Simulation summary

When CaLa2SnN (#123) is calculated with r2SCAN+rVV10, the net spin moment is 0.00 μ_B/atom.